First-principles data

Q: What does r²SCAN0 give for Y2Ag2SeSTe2 in Cm, no. 8 (remark: doubtful: it includes the strain energy of another functional's geometry)?
A: The formation energy referenced to the R-3m phases of YAgSeTe and YAgSTe is 8.781 meV per atom.